Relaxed structures from a DFT study of interstitial Be at the Ga core of the 30° Shockley partial in GaSb (F-43m)

They can include metastable forms and reference structures, such as a clean host or a free molecule. Learned potentials proposed many of the starting structures, and made any amorphous part.

The defect in the perfect supercell (BeGa288Sb288, charge +1), relaxed in r2SCAN:
577
Lattice="22.5373 -21.2484 0 22.5373 21.2484 0 0 0 17.3492" pbc="T T T"
Sb 22.538 -18.592 0.001
Ga 25.042 -17.708 0.001
Sb 17.529 -15.051 0.001
Sb 25.042 -15.051 0.001
Ga 20.032 -14.167 0.001
Ga 27.546 -14.167 0.001
Sb 12.521 -11.508 0.001
Sb 20.032 -11.51 0.001
Sb 27.546 -11.51 0.001
Ga 15.024 -10.624 0.001
Ga 22.535 -10.626 0.002
Ga 30.049 -10.626 0.004
Sb 15.025 -7.968 0.001
Sb 22.531 -7.969 0.004
Sb 30.054 -7.97 0.001
Ga 10.016 -7.083 0
Ga 17.528 -7.083 0.001
Ga 25.032 -7.083 0.008
Ga 32.558 -7.085 0.008
Sb 10.017 -4.426 0
Sb 17.529 -4.427 0
Sb 25.039 -4.426 0.004
Sb 32.555 -4.427 0.009
Sb 40.073 -4.438 0.003
Ga 5.008 -3.542 0.001
Ga 12.521 -3.542 0.001
Ga 20.033 -3.542 0.001
Ga 27.542 -3.541 0.008
Ga 35.062 -3.549 0.009
Sb 5.009 -0.885 0
Sb 12.521 -0.886 0
Sb 20.034 -0.886 0
Sb 27.545 -0.884 0.004
Sb 35.062 -0.891 0.002
Sb 42.571 -0.887 0.001
Ga -0.001 -0.001 0.001
Ga 7.512 -0.001 0.001
Ga 15.025 -0.001 0.001
Ga 22.537 0 0.002
Ga 30.048 0.004 0.008
Ga 37.563 -0.002 0.003
Sb 7.514 2.656 0.001
Sb 15.026 2.655 0
Sb 22.538 2.656 0.001
Sb 30.049 2.66 0.004
Sb 37.563 2.655 0.001
Ga 10.017 3.541 0.001
Ga 17.529 3.539 0.002
Ga 25.041 3.541 0.003
Ga 32.551 3.55 0.009
Ga 40.067 3.54 0.001
Sb 10.019 6.198 0.001
Sb 17.531 6.196 0.001
Sb 25.042 6.198 0.001
Sb 32.553 6.204 0.003
Ga 12.524 7.082 0.003
Ga 20.033 7.084 0.001
Ga 27.545 7.083 0.002
Ga 35.058 7.084 0.002
Sb 12.532 9.737 0.002
Sb 20.032 9.741 -0.002
Sb 27.546 9.74 0
Ga 22.535 10.623 0
Ga 30.049 10.625 0
Sb 22.539 13.28 0
Sb 30.05 13.281 -0.001
Ga 25.042 14.165 0.001
Sb 25.042 16.822 0
Ga 20.034 17.703 0.003
Ga 36.333 -7.1 2.118
Ga 21.285 -17.708 2.17
Sb 21.286 -15.05 2.169
Sb 28.799 -15.051 2.169
Ga 16.276 -14.167 2.17
Ga 23.789 -14.166 2.17
Sb 16.276 -11.509 2.17
Sb 23.79 -11.509 2.169
Sb 31.305 -11.51 2.17
Ga 11.268 -10.624 2.17
Ga 18.78 -10.625 2.17
Ga 26.293 -10.625 2.171
Sb 11.268 -7.967 2.169
Sb 18.779 -7.968 2.17
Sb 26.295 -7.968 2.17
Sb 33.816 -7.966 2.174
Ga 13.772 -7.083 2.17
Ga 21.281 -7.083 2.172
Ga 28.8 -7.084 2.171
Sb 6.262 -4.426 2.168
Sb 13.773 -4.427 2.169
Sb 21.284 -4.426 2.17
Sb 28.799 -4.427 2.173
Sb 36.312 -4.438 2.176
Ga 8.765 -3.542 2.169
Ga 16.276 -3.543 2.169
Ga 23.787 -3.541 2.172
Ga 31.302 -3.541 2.175
Ga 38.813 -3.545 2.164
Sb 1.253 -0.885 2.169
Sb 8.765 -0.885 2.169
Sb 16.278 -0.886 2.169
Sb 23.789 -0.884 2.171
Sb 31.303 -0.885 2.173
Sb 38.816 -0.888 2.17
Ga 3.756 -0.001 2.169
Ga 11.269 -0.001 2.169
Ga 18.781 -0.002 2.17
Ga 26.293 0.001 2.173
Ga 33.808 -0.004 2.171
Ga 41.318 -0.001 2.169
Sb 3.757 2.656 2.169
Sb 11.27 2.656 2.169
Sb 18.783 2.654 2.168
Sb 26.293 2.658 2.171
Sb 33.807 2.655 2.171
Sb 41.319 2.656 2.169
Ga 6.261 3.541 2.17
Ga 13.774 3.539 2.17
Ga 21.285 3.541 2.17
Ga 28.796 3.543 2.173
Ga 36.31 3.541 2.17
Sb 13.775 6.196 2.169
Sb 21.286 6.198 2.168
Sb 28.797 6.2 2.171
Sb 36.31 6.198 2.17
Ga 8.765 7.082 2.169
Ga 16.274 7.092 2.163
Ga 23.789 7.082 2.17
Ga 31.3 7.087 2.172
Sb 23.79 9.739 2.167
Sb 31.301 9.742 2.17
Sb 16.271 9.751 2.154
Ga 11.271 10.625 2.164
Ga 18.777 10.627 2.166
Ga 26.293 10.624 2.169
Sb 18.768 13.283 2.153
Sb 26.297 13.281 2.167
Ga 21.274 14.163 2.163
Ga 28.799 14.166 2.168
Sb 21.288 16.821 2.169
Ga 23.791 17.706 2.169
Sb 22.538 -18.592 4.338
Ga 25.042 -17.708 4.338
Sb 17.529 -15.05 4.338
Sb 25.042 -15.051 4.338
Ga 20.033 -14.166 4.339
Ga 27.546 -14.167 4.338
Sb 12.52 -11.509 4.338
Sb 20.033 -11.509 4.338
Sb 27.547 -11.51 4.338
Ga 15.024 -10.625 4.338
Ga 22.537 -10.625 4.338
Ga 30.051 -10.626 4.338
Sb 15.024 -7.968 4.338
Sb 22.538 -7.968 4.338
Sb 30.053 -7.969 4.34
Ga 10.016 -7.082 4.338
Ga 17.526 -7.083 4.339
Ga 25.042 -7.083 4.339
Ga 32.558 -7.085 4.339
Sb 10.017 -4.426 4.338
Sb 17.529 -4.426 4.338
Sb 25.042 -4.426 4.339
Sb 32.556 -4.428 4.342
Sb 40.068 -4.428 4.334
Ga 5.01 -3.542 4.338
Ga 12.52 -3.542 4.338
Ga 20.032 -3.541 4.339
Ga 27.546 -3.541 4.341
Ga 35.061 -3.545 4.34
Sb 5.009 -0.885 4.337
Sb 12.521 -0.885 4.337
Sb 20.034 -0.885 4.339
Sb 27.546 -0.885 4.34
Sb 35.06 -0.887 4.34
Sb 42.572 -0.885 4.337
Ga 0 -0.001 4.338
Ga 7.513 -0.001 4.338
Ga 15.025 -0.002 4.338
Ga 22.537 0 4.34
Ga 30.05 0 4.341
Ga 37.563 -0.001 4.338
Sb 7.514 2.656 4.338
Sb 15.026 2.654 4.337
Sb 22.537 2.657 4.339
Sb 30.05 2.657 4.34
Sb 37.563 2.656 4.338
Ga 10.017 3.54 4.338
Ga 17.529 3.541 4.335
Ga 25.041 3.542 4.34
Ga 32.554 3.541 4.339
Ga 40.067 3.541 4.338
Sb 10.018 6.197 4.337
Sb 17.529 6.198 4.329
Sb 25.041 6.199 4.339
Sb 32.554 6.198 4.338
Ga 12.522 7.082 4.337
Ga 20.033 7.083 4.336
Ga 27.544 7.084 4.339
Ga 35.057 7.083 4.338
Sb 12.523 9.738 4.334
Sb 20.034 9.74 4.332
Sb 27.545 9.74 4.337
Ga 15.027 10.623 4.33
Ga 22.537 10.624 4.336
Ga 30.048 10.626 4.338
Sb 15.026 13.28 4.309
Sb 22.538 13.281 4.328
Sb 30.05 13.283 4.338
Ga 17.53 14.162 4.33
Ga 25.041 14.165 4.334
Sb 25.044 16.822 4.337
Ga 20.034 17.706 4.337
Ga 21.286 -17.708 6.507
Sb 21.286 -15.051 6.507
Sb 28.799 -15.051 6.506
Ga 16.277 -14.166 6.507
Ga 23.789 -14.166 6.507
Sb 16.277 -11.509 6.506
Sb 23.79 -11.509 6.506
Sb 31.304 -11.511 6.506
Ga 11.268 -10.624 6.506
Ga 18.78 -10.625 6.507
Ga 26.293 -10.626 6.507
Sb 11.268 -7.967 6.506
Sb 18.78 -7.968 6.506
Sb 26.293 -7.969 6.507
Sb 33.812 -7.972 6.505
Ga 13.772 -7.083 6.507
Ga 21.284 -7.083 6.506
Ga 28.797 -7.084 6.507
Ga 36.315 -7.088 6.48
Sb 6.261 -4.426 6.506
Sb 13.773 -4.426 6.507
Sb 21.285 -4.426 6.506
Sb 28.799 -4.427 6.509
Sb 36.316 -4.431 6.506
Ga 8.765 -3.542 6.507
Ga 16.276 -3.542 6.507
Ga 23.789 -3.541 6.508
Ga 31.302 -3.541 6.508
Ga 38.819 -3.543 6.504
Sb 1.254 -0.885 6.506
Sb 8.765 -0.885 6.506
Sb 16.278 -0.886 6.506
Sb 23.79 -0.885 6.508
Sb 31.303 -0.884 6.51
Sb 38.816 -0.886 6.506
Ga 3.757 0 6.507
Ga 11.268 -0.002 6.506
Ga 18.78 0.001 6.507
Ga 26.294 0 6.509
Ga 33.807 0.001 6.508
Ga 41.32 -0.001 6.506
Sb 3.757 2.657 6.506
Sb 11.269 2.655 6.506
Sb 18.78 2.658 6.505
Sb 26.294 2.657 6.508
Sb 33.807 2.658 6.508
Sb 41.319 2.656 6.506
Ga 6.261 3.541 6.507
Ga 13.773 3.538 6.506
Ga 21.284 3.542 6.507
Ga 28.797 3.542 6.509
Ga 36.311 3.542 6.507
Sb 13.775 6.194 6.504
Sb 21.284 6.199 6.506
Sb 28.798 6.199 6.507
Sb 36.31 6.198 6.506
Ga 8.765 7.081 6.506
Ga 16.28 7.073 6.501
Ga 23.788 7.083 6.507
Ga 31.301 7.085 6.506
Sb 16.283 9.728 6.493
Sb 23.789 9.74 6.505
Sb 31.301 9.741 6.505
Ga 11.272 10.618 6.504
Ga 18.784 10.621 6.503
Ga 26.292 10.625 6.506
Sb 18.794 13.278 6.493
Sb 26.292 13.281 6.504
Ga 21.294 14.164 6.5
Ga 28.796 14.166 6.506
Sb 21.289 16.822 6.503
Ga 23.792 17.707 6.505
Sb 15.064 13.252 8.62
Sb 22.539 -18.592 8.675
Ga 25.042 -17.708 8.675
Sb 17.529 -15.05 8.675
Sb 25.042 -15.051 8.675
Ga 20.033 -14.166 8.676
Ga 27.546 -14.168 8.676
Sb 12.521 -11.508 8.675
Sb 20.033 -11.509 8.675
Sb 27.545 -11.511 8.675
Ga 15.025 -10.624 8.675
Ga 22.536 -10.625 8.675
Ga 30.05 -10.628 8.675
Sb 15.025 -7.967 8.675
Sb 22.535 -7.968 8.675
Sb 30.048 -7.971 8.677
Ga 10.015 -7.083 8.675
Ga 17.529 -7.083 8.675
Ga 25.037 -7.083 8.674
Ga 32.551 -7.083 8.666
Sb 10.017 -4.426 8.675
Sb 17.529 -4.426 8.675
Sb 25.041 -4.426 8.676
Sb 32.555 -4.426 8.677
Sb 40.075 -4.429 8.67
Ga 5.008 -3.542 8.675
Ga 12.52 -3.542 8.676
Ga 20.033 -3.541 8.675
Ga 27.544 -3.542 8.677
Ga 35.057 -3.539 8.668
Sb 5.009 -0.885 8.675
Sb 12.521 -0.885 8.675
Sb 20.034 -0.884 8.675
Sb 27.547 -0.884 8.678
Sb 35.061 -0.882 8.678
Sb 42.573 -0.885 8.675
Ga 0.002 -0.001 8.675
Ga 7.512 -0.001 8.676
Ga 15.025 -0.002 8.675
Ga 22.537 0 8.677
Ga 30.05 0.002 8.678
Ga 37.566 0.001 8.676
Sb 7.513 2.655 8.675
Sb 15.026 2.655 8.675
Sb 22.537 2.657 8.675
Sb 30.05 2.659 8.677
Sb 37.564 2.658 8.675
Ga 10.017 3.539 8.675
Ga 17.529 3.541 8.676
Ga 25.041 3.542 8.677
Ga 32.553 3.547 8.675
Ga 40.068 3.541 8.676
Sb 10.017 6.195 8.675
Sb 17.529 6.198 8.675
Sb 25.041 6.199 8.675
Sb 32.553 6.202 8.674
Ga 12.523 7.075 8.674
Ga 20.032 7.082 8.676
Ga 27.545 7.084 8.675
Ga 35.058 7.084 8.675
Sb 12.525 9.732 8.671
Sb 20.034 9.739 8.674
Sb 27.545 9.74 8.674
Ga 15.036 10.599 8.663
Ga 22.537 10.624 8.675
Ga 30.049 10.625 8.675
Sb 22.537 13.281 8.675
Sb 30.049 13.282 8.674
Ga 17.555 14.162 8.664
Ga 25.04 14.165 8.675
Sb 25.042 16.822 8.674
Ga 20.04 17.706 8.674
Ga 21.287 -17.707 10.844
Sb 21.286 -15.05 10.844
Sb 28.796 -15.054 10.844
Ga 16.278 -14.165 10.844
Ga 23.789 -14.167 10.844
Sb 16.277 -11.508 10.844
Sb 23.788 -11.51 10.843
Sb 31.297 -11.516 10.845
Ga 11.268 -10.624 10.844
Ga 18.781 -10.624 10.844
Ga 26.291 -10.627 10.844
Sb 11.268 -7.967 10.843
Sb 18.781 -7.968 10.844
Sb 26.285 -7.97 10.843
Sb 33.8 -7.988 10.836
Ga 13.772 -7.084 10.844
Ga 21.284 -7.083 10.844
Ga 28.786 -7.084 10.839
Ga 36.386 -7.139 10.813
Sb 6.261 -4.426 10.843
Sb 13.773 -4.427 10.844
Sb 21.285 -4.426 10.844
Sb 28.796 -4.428 10.847
Sb 36.327 -4.417 10.836
Ga 8.764 -3.541 10.844
Ga 16.277 -3.543 10.844
Ga 23.789 -3.541 10.845
Ga 31.297 -3.537 10.84
Ga 38.836 -3.536 10.843
Sb 1.252 -0.886 10.844
Sb 8.765 -0.885 10.844
Sb 16.277 -0.886 10.843
Sb 23.79 -0.884 10.845
Sb 31.304 -0.88 10.848
Sb 38.819 -0.879 10.845
Ga 3.756 -0.002 10.844
Ga 11.268 -0.001 10.844
Ga 18.781 -0.001 10.844
Ga 26.294 0 10.846
Ga 33.804 0.011 10.841
Ga 41.324 0.002 10.845
Sb 3.756 2.655 10.844
Sb 11.269 2.655 10.844
Sb 18.782 2.656 10.844
Sb 26.294 2.657 10.845
Sb 33.806 2.665 10.843
Sb 41.321 2.658 10.844
Ga 6.26 3.538 10.844
Ga 13.773 3.539 10.844
Ga 21.285 3.541 10.845
Ga 28.797 3.543 10.846
Ga 36.312 3.543 10.844
Sb 13.774 6.195 10.844
Sb 21.285 6.198 10.844
Sb 28.797 6.2 10.844
Sb 36.311 6.2 10.844
Ga 8.763 7.076 10.845
Ga 16.276 7.083 10.846
Ga 23.789 7.082 10.844
Ga 31.301 7.085 10.844
Sb 16.277 9.741 10.846
Sb 23.79 9.739 10.843
Sb 31.302 9.741 10.843
Ga 11.268 10.6 10.843
Ga 18.783 10.622 10.844
Ga 26.293 10.624 10.843
Sb 18.778 13.279 10.847
Sb 26.294 13.281 10.843
Ga 21.282 14.163 10.845
Ga 28.797 14.166 10.843
Sb 21.287 16.82 10.844
Ga 23.79 17.705 10.844
Sb 22.537 -18.594 13.013
Ga 25.04 -17.711 13.013
Sb 25.038 -15.056 13.013
Sb 17.532 -15.045 13.013
Ga 20.036 -14.164 13.013
Ga 27.54 -14.176 13.014
Sb 12.521 -11.509 13.012
Sb 20.034 -11.507 13.013
Sb 27.534 -11.521 13.013
Ga 15.024 -10.625 13.013
Ga 22.537 -10.624 13.013
Ga 30.036 -10.648 13.017
Sb 15.025 -7.968 13.012
Sb 22.536 -7.967 13.013
Sb 29.989 -7.995 13.023
Ga 10.016 -7.083 13.013
Ga 17.528 -7.084 13.013
Ga 25.038 -7.082 13.015
Sb 10.017 -4.426 13.012
Sb 17.529 -4.427 13.012
Sb 25.041 -4.426 13.014
Sb 32.539 -4.416 13.025
Sb 40.071 -4.428 13.016
Ga 5.008 -3.542 13.013
Ga 12.521 -3.542 13.013
Ga 20.033 -3.542 13.013
Ga 27.544 -3.541 13.017
Sb 5.008 -0.885 13.012
Sb 12.521 -0.886 13.012
Sb 20.034 -0.885 13.013
Sb 27.546 -0.884 13.015
Sb 42.572 -0.887 13.013
Sb 35.065 -0.82 13.024
Ga 0 -0.003 13.013
Ga 7.512 -0.001 13.013
Ga 15.025 -0.002 13.012
Ga 22.537 0 13.014
Ga 30.049 0.003 13.018
Ga 37.581 0.018 13.018
Sb 7.513 2.656 13.012
Sb 15.026 2.655 13.012
Sb 22.537 2.657 13.013
Sb 30.049 2.659 13.014
Sb 37.57 2.669 13.014
Ga 10.017 3.539 13.013
Ga 17.529 3.54 13.013
Ga 25.041 3.542 13.014
Ga 32.553 3.544 13.015
Ga 40.074 3.548 13.014
Sb 10.018 6.196 13.013
Sb 17.53 6.197 13.013
Sb 25.041 6.198 13.013
Sb 32.554 6.2 13.012
Ga 12.522 7.078 13.014
Ga 20.033 7.082 13.013
Ga 27.545 7.084 13.013
Ga 35.058 7.083 13.013
Sb 12.521 9.733 13.015
Sb 20.034 9.738 13.013
Sb 27.546 9.74 13.012
Ga 15.026 10.616 13.02
Ga 22.537 10.623 13.012
Ga 30.049 10.625 13.012
Sb 22.537 13.28 13.012
Sb 30.05 13.282 13.012
Ga 17.532 14.164 13.021
Ga 25.04 14.165 13.011
Sb 25.042 16.822 13.012
Ga 20.036 17.704 13.013
Ga 32.493 -7.137 13.066
Ga 35.142 -6.256 13.144
Ga 35.089 -3.47 13.067
Sb 15.026 13.275 13.131
Ga 21.285 -17.709 15.182
Sb 21.285 -15.052 15.182
Sb 28.799 -15.051 15.182
Ga 16.277 -14.165 15.182
Ga 23.788 -14.168 15.183
Sb 16.277 -11.508 15.182
Sb 23.786 -11.511 15.182
Sb 31.303 -11.508 15.184
Ga 11.268 -10.624 15.181
Ga 18.78 -10.625 15.182
Ga 26.289 -10.627 15.184
Sb 11.269 -7.968 15.181
Sb 18.78 -7.968 15.181
Sb 26.279 -7.97 15.189
Sb 33.908 -7.972 15.244
Ga 13.772 -7.084 15.181
Ga 21.283 -7.083 15.182
Ga 28.776 -7.085 15.2
Be 36.329 -7.107 15.223
Sb 36.347 -4.529 15.245
Sb 6.261 -4.426 15.181
Sb 13.773 -4.427 15.181
Sb 21.285 -4.426 15.181
Sb 28.791 -4.428 15.187
Ga 8.764 -3.542 15.181
Ga 16.277 -3.543 15.181
Ga 23.789 -3.541 15.184
Ga 31.291 -3.534 15.203
Ga 38.82 -3.549 15.188
Sb 1.253 -0.886 15.181
Sb 8.765 -0.885 15.181
Sb 16.277 -0.886 15.181
Sb 23.79 -0.885 15.182
Sb 31.301 -0.878 15.187
Sb 38.814 -0.891 15.184
Ga 3.756 -0.001 15.182
Ga 11.268 -0.001 15.181
Ga 18.781 -0.001 15.182
Ga 26.293 0 15.184
Ga 33.801 0.019 15.201
Ga 41.317 -0.004 15.182
Sb 3.757 2.656 15.181
Sb 11.27 2.655 15.181
Sb 18.781 2.656 15.181
Sb 26.294 2.657 15.183
Sb 33.804 2.671 15.189
Sb 41.319 2.654 15.182
Ga 6.261 3.541 15.182
Ga 13.773 3.54 15.181
Ga 21.285 3.541 15.182
Ga 28.797 3.543 15.184
Ga 36.312 3.544 15.184
Sb 13.775 6.195 15.182
Sb 21.285 6.198 15.182
Sb 28.798 6.2 15.181
Sb 36.311 6.2 15.182
Ga 8.767 7.083 15.182
Ga 16.279 7.08 15.184
Ga 23.789 7.083 15.182
Ga 31.301 7.084 15.182
Sb 16.276 9.734 15.19
Sb 23.79 9.739 15.181
Sb 31.302 9.741 15.18
Ga 11.272 10.618 15.187
Ga 18.777 10.625 15.179
Ga 26.293 10.624 15.181
Sb 18.783 13.283 15.19
Sb 26.293 13.281 15.18
Ga 21.286 14.163 15.182
Ga 28.797 14.166 15.18
Sb 21.287 16.82 15.182
Ga 23.789 17.706 15.181
Sb 14.961 13.324 17.231
Ga 15.023 10.673 17.343
Ga 17.48 14.149 17.343
